DFT results

According to r2SCAN+rVV10, defective CaTiO3 in the perovskite structure with 1 O vacancy and 2 Ca-site Na per 8 f.u. (stress-free P1 cell, most stable ordering found, pseudocubic frame with a ≤ b ≤ c) (remark: this method missed its lab check; the perovskite cell's tilts and polarity may come from its cation order; the cell is polar, so this may be a frozen ferroelectric's response; its force constants are noisier than usual) has an a-axis soft-mode frequency of 91 cm-1, a soft phonon frequency for polarization along b of 232 cm-1, an ω_soft (E ∥ c) of 58 cm-1, a soft-mode fraction of the ionic dielectric tensor component ε_ion,aa of 0.15, a soft-mode fraction of the ionic dielectric constant along b of 0.16 and a soft-mode fraction of the ionic dielectric constant along c of 0.22. According to GGA-PBEsol, defective BaZrO3 in the perovskite structure with 1 O vacancy and 2 Zr-site In per 8 f.u. (lowest-energy arrangement found, fully relaxed cell, space group Pmm2, pseudocubic a ≤ b ≤ c) (remark: the same calculation in r2SCAN+rVV10 missed its lab check; the cell is polar, so this may be a frozen ferroelectric's response) has an a-axis soft-mode frequency of 110 cm-1, a soft phonon frequency for polarization along b of 95 cm-1, an ω_soft (E ∥ c) of 99 cm-1, a soft-mode fraction of the ionic dielectric tensor component ε_ion,aa of 0.32, a soft-mode fraction of the ionic dielectric constant along b of 0.36 and a soft-mode fraction of the ionic dielectric constant along c of 0.14. At the GGA-PBEsol level, a BaTiO3–BaSnO3 perovskite superlattice with (111) orientation (alternating 3 and 1 cation layers, stress-free, space group C2, pseudocubic axes with a ≤ b ≤ c) (remark: the same calculation in r2SCAN+rVV10 missed its lab check; functionals disagree on whether it's polar; the cell is polar, so this may be a frozen ferroelectric's response) shows an a-axis soft-mode frequency of 44 cm-1, a soft phonon frequency for polarization along b of 44 cm-1, an ω_soft (E ∥ c) of 44 cm-1, a soft-mode fraction of the ionic dielectric tensor component ε_ion,aa of 0.95, a soft-mode fraction of the ionic dielectric constant along b of 0.38 and a soft-mode fraction of the ionic dielectric constant along c of 0.38. According to LDA, the Ruddlesden-Popper phase Ba4Hf3O10 (epitaxial (001) film at 0% misfit strain, I4/mmm symmetry, axes referred to the undistorted Ruddlesden-Popper cell, a ≤ b) (remark: the same calculation in r2SCAN+rVV10 missed its lab check; its symmetry isn't settled; r2SCAN+rVV10 missed a lab check of how strain shifts anatase's soft mode) has an a-axis soft-mode frequency of 103 cm-1, a soft phonon frequency for polarization along b of 103 cm-1, an ω_soft (E ∥ c) of 118 cm-1, a soft-mode fraction of the ionic dielectric tensor component ε_ion,aa of 0.50, a soft-mode fraction of the ionic dielectric constant along b of 0.50 and a soft-mode fraction of the ionic dielectric constant along c of 0.11.